splitting of Mo(CO)6* into Mo(CO)5* and CO* on the (321) face of molybdenum with preadsorbed hydrogen at 10.8 × 10¹⁴ cm⁻², supercell area of 1.67 nm² | optB88-vdW//rev-vdW-DF2 (remark: the same calculation in rev-vdW-DF2 missed its lab check on clean surfaces' barriers; it may split as it lands; the saddle has no imaginary mode on a rigid slab) | reaction barrier measured from the adsorbed reactant: 0.05 eV
reaction Ir(Me-amd)(CO)2* → Ir(CO)2* + Me-amd* on Ir(111) precovered with 5.6 CO per nm², 1.61 nm² cell, Me-amd: N,N'-dimethylacetamidinate | optB88-vdW//rev-vdW-DF2 (remark: the same calculation in rev-vdW-DF2 missed its lab check on clean surfaces' barriers; a lower path may have been missed; DFT didn't follow the whole path) | reaction barrier measured from the adsorbed reactant: 0.84 eV | transition-state energy referenced to the vapor-phase reactant: -1.69 eV
the reaction Mo(C6H6)2* → Mo(C6H6)* + C6H6* on Si-terminated tetragonal MoSi2(112) precovered with 19.4 Mo per nm², 1.65 nm² cell | RPBE//rev-vdW-DF2 (remark: the surface itself rearranges; an adsorbed state may be short-lived; the barrier may be far too high, as the path may not begin at the reactant's lowest pose; only an estimate, as no saddle converged) | reaction barrier measured from the adsorbed reactant: 1.84 eV
H-elimination step cyclo[C(CH$_2$O)CHCHCHCH]* → cyclo[C(CHO)CHCHCHCH]* + H* on an Rh(100) slab | rev-vdW-DF2 (remark: this method missed its lab check) | reaction barrier measured from the adsorbed reactant: 0.76 eV
reaction Ru(tmm)* → Ru* + tmm* on Al/Ru-terminated RuAl(110), tmm: trimethylenemethane | rev-vdW-DF2 (remark: this method missed its lab check) | reaction barrier measured from the adsorbed reactant: 0.86 eV
dissociation of Ni(CH$_3$C(O)CHC(CH$_2$)O)* into Ni* and CH$_3$C(O)CHC(CH$_2$)O* on Al-terminated NiAl(100) | rev-vdW-DF2 (remark: this method missed its lab check) | reaction barrier measured from the adsorbed reactant: 0.95 eV
(CH$_3$)$_3$CNH$_2$* → CH$_3$C(CH$_2$)(CH$_3$)NH$_2$* + H* on Ru(0001) at a DMBD precoverage of 1.3 nm⁻², 1.59 nm² cell, dmbd: 2,3-dimethylbutadiene | rev-vdW-DF2 (remark: this method missed its lab check on clean surfaces' barriers) | reaction barrier measured from the adsorbed reactant: 0.61 eV
surface step acac* → CH$_3$CCHC(CH$_3$)O* + O* on the Al-terminated Ni$_2$Al$_3$(10$\bar{1}$1) surface, acac: acetylacetonate | optB88-vdW//rev-vdW-DF2 (remark: the same calculation in rev-vdW-DF2 missed its lab check) | reaction barrier measured from the adsorbed reactant: 0.17 eV
reaction cyclo[C(CH$_2$CH$_3$)(SiI)CHCHCHCH]* → cyclo[C(CH$_2$CH$_3$)(Si)CHCHCHCH]* + I* on Ni/Si-terminated NiSi(010) (axes b < a < c) | RPBE//rev-vdW-DF2 (remark: the saddle has no imaginary mode on a rigid slab) | reaction barrier measured from the adsorbed reactant: 0.01 eV
transfer of one hydrogen atom from SiH$_2$I$_2$* to the surface, leaving SiHI$_2$*, on CoSi(100) (Co/Si-terminated, 4.3 preadsorbed PF$_3$/nm²), 1.17 nm² surface supercell | RPBE//rev-vdW-DF2 (remark: the reactant is unbound in this method, so this means little) | reaction barrier measured from the adsorbed reactant: 1.13 eV